{"formula": "Co3Zn2Ga", "sg": "P-3m1", "xc": "DFT (r2SCAN)", "volume per atom [A^3/atom]": 11.4}